Simulation summary

BaH2TeO2F4 (space group Pmn21)
functional: DFT (PBEsol)
K_0: 41 GPa

Ti2ZrCoRh2 (space group I4mm)
functional: MACE-MPA-0 (machine-learned potential)
K_0: 163 GPa

FeNi4 (space group I4/m)
functional: DFT (PBEsol)
K_0: 224 GPa

Fr2HgF2Cl2 (space group I4/mmm)
functional: DFT (PBEsol)
K_0: 19 GPa

Sc5PtNi4 (space group P4/mmm)
functional: DFT (PBEsol)
K_0: 124 GPa

Fr2TlAlF6 (space group Fm-3m)
functional: DFT (PBEsol)
K_0: 41 GPa

Zr2TaGe2 (space group P4/mbm)
functional: r2SCAN meta-GGA
K_0: 156 GPa

Mg5HfAu6 (space group C2/m)
functional: MACE-MPA-0 (machine-learned potential)
K_0: 77 GPa

Ti3NbCo4Cu2 (space group Amm2)
functional: DFT (PBEsol)
K_0: 184 GPa

Zr6Ga2P (space group P-62m)
functional: DFT (PBEsol)
K_0: 127 GPa

InGaSe3 (space group P21/m)
functional: rVV10
K_0: 27 GPa

Co6Ni5 (space group P-1)
functional: MACE-MPA-0 (machine-learned potential)
K_0: 218 GPa